Calculated properties

Calculations on the (11-20) surface of NiMnF6 (R-3, #148) (12.4 Å thick film) with HISS yield a largest spin moment on one atom of 2.776 μB.